DFT results

Within PBEsol+D3(BJ), the (110) surface of antifluorite Li2S (Fm-3m) (10.1 Å film) is found to have a computed smallest direct gap of 3.316 eV. Within HSE06, the trigonal Li2Se2Sr (11-20) surface (P-3m1, #164) (10.7 Å film) is found to have a computed smallest direct gap of 3.539 eV. the tetragonal Sb2Sr2Te (100) surface (I4/mmm, #139) (8.6 Å film) was studied in r²SCAN, where its computed smallest direct gap equals 0.591 eV. Within rVV10, a nanosheet of monoclinic GaS (C2/m, #12) (1 layer) is found to have a computed smallest direct gap of 2.231 eV. Experimentally, bulk GaS (hexagonal layered, P63/mmc) has a smallest direct gap of 3.1 eV. Within vdW-DF3-opt2, the hexagonal GaNaSi (11-20) surface (P6_3/mmc, #194) (8.2 Å film) is found to have a computed smallest direct gap of 0.412 eV. trigonal Bi2Ge2S5 (P-3m1, #164) was studied in LDA (VWN), where its computed smallest direct gap equals 0.590 eV. Within HISS, a sheet of ScSeCl (Pmmn) (3 layers) is found to have a computed smallest direct gap of 2.876 eV and a hole mass (harmonic mean over directions) of 0.361 m_e. InAl2N3 (Cc) was studied in HSE06, where its computed smallest direct gap equals 3.313 eV. the trigonal LiRhS2 (10-10) surface (P-3m1, #164) (12.4 Å film) was studied in HSE06, where its computed smallest direct gap equals 1.147 eV. Within rVV10, a nanosheet of monoclinic Ge2I6Mg (C2/m, #12) (2 layers) is found to have a computed smallest direct gap of 2.353 eV. A (110) film of Cs2RbScF6 (about 13 Å thick (on the ordered crystal's own axes), with Cl for the outermost F) was studied in HSE06, where its computed smallest direct gap equals 4.651 eV. Within HSE06+D3, a nanosheet of monoclinic In2Te5 (C2/m, #12) (3 layers) is found to have a computed smallest direct gap of 1.817 eV.